DFT results

MACE-MPA-0 (machine-learned potential) predicts that ZrPbTeSe₆ [No. 8] has a formation energy of -0.5 eV/atom.
r2SCAN+D3(BJ) gives AgC₂Se₂O₆F₆ [No. 2] a formation energy of -1.0 eV/atom.
r2SCAN meta-GGA predicts that CaSnS₂ [No. 123] has a formation energy of -1.4 eV/atom.
DFT (PBEsol) gives Sn5SSe2Te2 [R-3m] a formation energy of -0.4 eV/atom.